Simulation summary

amorphous InGaZnO$_4$, Zn atom (neighbours O at 1.92, 2.00 and 2.01 Å; H at 1.75 Å; nearest metal In at 2.96 Å; 1.75 Å from the defect) at interstitial H (charge -1; as H on metal; nearest metals Zn at 1.7 Å, In at 2.1 Å, Zn at 2.9 Å, Ga at 3.0 Å and In at 3.2 Å) by HSE06 ΔSCF on r2SCAN geometries (remark: not checked against measurements; a learned potential made the glass; usually not the lowest form at this charge; includes a lasting rearrangement of the glass; without the cell's charged background, about 0.2 eV higher per unit of positive charge) => Zn 2p core-level shift (CLS) from the mean Zn binding energy in the pristine film 0.16 eV